DFT results

At the r2SCAN+rVV10 level, a substrate-free Hf0.5Zr0.5O2 film with a thickness of 6 cation layers, cut parallel to the (100) plane of the polar Pca21 crystal (polar axis c, Hf and Zr in alternate planes, 1×2 cell, bare, doped with 2 Lu for Hf and 1 O vacancy per 51 Å² cell, dopants in the middle layers) (remark: not checked against measurements) shows an avg. effective CN of Lu of 5.9, an average Lu bond length of 2.175 Å, a mean QTAIM charge of Lu of 2.09 e, a shortest Lu–Lu distance of 3.72 Å, a minimum distance r_min from Lu to the O vacancy site of 2.14 Å and a mean Δ(bond vector) far from dopants of 0.13 Å.